Simulation summary

| Compound | Space group | System | Method | Result |
|---|---|---|---|---|
| W$_{2}$MoO$_{9}$ | Cmmm | - | SevenNet-l3i5 (machine-learned potential) | average volume per atom 16 Å^3/atom |
| FeAlF$_{5}$ | Immm | uniaxial strain ε = +2.25% along [010] | PBE+U | maximum local spin moment 3.382 μB |
| Pb$_{2}$HfTiO$_{6}$ | R3m | - | PBEsol | m$_{h}$* (harmonic average over directions) 0.589 mₑ |
| zirconium(IV) molybdate | P$\bar{3}$m1 | -0.75% biaxial strain parallel to (0001) | rSCAN | calculated E$_{g}$ (direct) 3.578 eV |